Simulation summary

r²SCAN+rVV10 predicts that polar orthorhombic (Pca21) ZrO2 with Ga on 6.25% of the cation sites and compensating vacancies on 1.56% of the O sites ((001) film at -1% biaxial strain, one quasi-random Zr30Ga2O63 cell, lowest unconstrained path found for polarization reversal in 32 formula units) has a volume per cation site (TS) of 33.33 Å^3 and a calculated E_gap (at the transition state) of 3.97 eV.